GaAl2InAs2PSb (space group Pm)
functional: DFT-PBEsol
bulk modulus: 63 GPa

Mg3Ru2Ag (space group P4/mmm, tetragonal)
functional: SevenNet-l3i5 (machine-learned potential)
bulk modulus: 96 GPa

Ru3Ni2Al5 (space group P2/m)
functional: DFT-PBEsol
bulk modulus: 199 GPa

CaCl2 (space group Pbcn)
functional: DFT-r2SCAN
bulk modulus: 32 GPa

Mg4IrPdIn2 (space group P-6m2)
functional: DFT-PBEsol
bulk modulus: 84 GPa

MgCdSi2SbP3 (space group P1, triclinic)
functional: PET-OMat-S (machine-learned potential)
bulk modulus: 63 GPa

In4Al4P3As5 (space group Cm, monoclinic)
functional: MACE-MPA-0 (machine-learned potential)
bulk modulus: 70 GPa

Hf2ZrTa3Cu2 (space group I4mm, tetragonal)
functional: PET-OMat-S (machine-learned potential)
bulk modulus: 142 GPa

ZnCdGeSe4 (space group I-4, tetragonal)
functional: PET-MAD-S 1.6 (machine-learned potential)
bulk modulus: 35 GPa

Sr2Pd2Au2Si3Ge (space group C2, monoclinic)
functional: PET-OMat-S (machine-learned potential)
bulk modulus: 82 GPa

Al4Te4BrClI2 (space group P1, triclinic)
functional: PET-MAD-S 1.6+D3(BJ) (machine-learned potential)
bulk modulus: 12 GPa

Cu2CoIrS4 (space group Pm, monoclinic)
functional: PET-OMat-S (machine-learned potential)
bulk modulus: 102 GPa